First-principles data

Within r2SCAN, WRe2N (P-6m2) is found to have an atomic volume of 12.6 Å³/atom.
Within r2SCAN, IrPTe (P213) is found to have a density of 10.45 g/cm3, an energy relative to the most stable decomposition products of 7 meV per atom and a cohesive energy of the solid of 4.84 eV/atom.
Cd2GeSiAs2P2 (P1) was studied in HSE06, where its calculated lowest direct bandgap equals 1.55 eV.
Ti3C2O2 (R-3m) was studied in r2SCAN, where its atomic volume equals 10.8 Å³/atom.
Within r2SCAN+U, WMo2O6 (P-31m) is found to have a density of 7.72 g/cm3 and an energy relative to the most stable decomposition products of 28 meV per atom.
Within r2SCAN, CeHfO4 (I4_1/a) is found to have a magnetic moment of 0.00 Bohr magnetons per atom.
4H-GaAs was studied in DEVSIM, from AMSET on HSE06's bands, where its on-state drain current per unit width of the n-channel device equals 1488 μA/μm.
Within HSE06, In2AsP (P-4m2) (temperature: 300) is found to have a c-axis lattice thermal conductivity at room temperature from the Boltzmann transport equation with HSE06 of 45.41 W/(m·K).
AgGaTeS (Pna2_1) (temperature: 900, bands: hse06, carriers: electrons, doping: 19) was studied in strained cells' stresses (r2SCAN), where its longitudinal (P-wave) modulus fed into AMSET equals 80 GPa.
Within r2SCAN with independent particles and HSE06's gap, at long wavelengths, Ba13GeO14 (P21/m) (gap: HSE06, wavelength: 589, thickness: 500) is found to have a zero-frequency IPA refractive index n(0) of 2.00 and a long-wavelength birefringence in the independent-particle approximation of 0.151.
Within r2SCAN+rVV10, Ca2PdV2O8 (P-1) is found to have a magnetic moment of 0.00 Bohr magnetons per atom.
Cs2CuNbTe4 (Fddd) was studied in r2SCAN, where its lattice thermal conductivity along the a axis at room temperature from the Boltzmann transport equation with r2SCAN equals 0.79 W/(m·K), its BTE-calculated b-direction phonon thermal conductivity κ_ph at room temperature in r2SCAN equals 0.33 W/(m·K), its c-axis lattice thermal conductivity at room temperature from the Boltzmann transport equation with r2SCAN equals 0.20 W/(m·K), its MFP below which phonons contribute 50% of κ_lat at room temperature (r²SCAN, BTE) equals 9.5 nm, its mean κ_lat at room temperature with no phonon–isotope scattering (r2SCAN phonon BTE) equals 0.44 W/(m·K) and its r2SCAN BTE 4ph share of heat-carrying phonon scattering at room temperature equals 16.4 %.